First-principles data

Compound & Space group & System & Functional & Result \\
\hline
IrRuSi$_{2}$ & #31 & - & MACE-MPA-0 (machine-learned potential) & E$_{f}$ -0.68 eV per atom \\
BaLaCo$_{2}$O$_{6}$ & #123 & +1% biaxial strain in the (001) plane & DFT (PBEsol) & lattice strain perpendicular to the (001) planes -0.964 % \\